First-principles data

AgIn (R-3m, #166) by PET-OMAD-S (machine-learned potential) => E − E(P4mm) -7.45 meV/atom